Pt(111)/Pca2_1-Hf0.5Zr0.5O2(111)/Pt(111) junction in short circuit, 6 cation planes thick, ordered alloy, fcc Pt strained to fit the film, abrupt single-domain model, polarization counted from cubic fluorite, with 1/2 O removed and 1/2 N added for each outermost cation at its top interface | PBEsol on r²SCAN+rVV10 geometries (remark: not checked against measurements; an electrode reconstructed) | difference between the polarities in the two interfaces' mean electron barrier (polarized up minus down): 0.09 eV